## C5H4N2O3S2 (P-1)
DFT (r2SCAN) results
orientationally averaged effective hole mass (harmonic average): 1.849 mₑ